Calculated properties

Within SevenNet-l3i5 (machine-learned potential), S replacing N (site 6 of 6) in trigonal Hf2ZrTa3N6 in P3m1, no. 156 (1 out of 24) is found to have a substitution energy of 2.0 eV.